First-principles data

Ti2NbSiC4 [P3m1] | r2SCAN | calculated bandgap energy: 0.00 eV
YLu2AlLa12O4 [Pmm2] | HSE12s | calculated bandgap energy: 0.00 eV
FePt2Pd2Ni3 [P2/m] | HISS | calculated bandgap energy: 0.00 eV
TlAgO2 [R-3m], (10-10) surface, 9.9 Å slab | LDA | calculated bandgap energy: 0.00 eV
FeRuP4 [P2/m], (110) surface, 4.9 Å slab | PBEsol+DMFT | calculated bandgap energy: 0.00 eV
V3B4 [Immm], (010) surface, 4.5 Å slab | HISS | calculated bandgap energy: 0.00 eV
Al2MnV [F-43m], (110) surface, 8.3 Å slab | LDA (remark: doubtful) | calculated bandgap energy: 0.00 eV
ZnCdSiGeAs4 [I-4] | PBEsol | calculated bandgap energy: 0.44 eV
Ag2TeI6 [P-31m], ultrathin sheet, thickness 1 layer | GW (G0W0 from r²SCAN) | calculated bandgap energy: 3.43 eV
In3Zr3Sc [P6_3/m], (0001) surface, 12.2 Å slab | PBEsol | calculated bandgap energy: 0.00 eV
HfVS2Se2 [Pm], sheet, 2 layers | HSE06+D3(BJ) | calculated bandgap energy: 0.00 eV
Mg2SeI2 [R-3m] | HSE06+D3 | calculated bandgap energy: 3.49 eV
GaIn4P2As3 [C2] | r2SCAN | calculated bandgap energy: 0.59 eV
BiScSe3 [P2_1/m] | BEEF-vdW | calculated bandgap energy: 1.05 eV
Be2ZnSe3 [Cc] | HSEsol | calculated bandgap energy: 3.42 eV
SnAg5 [Cmmm] | HSE06 | calculated bandgap energy: 0.00 eV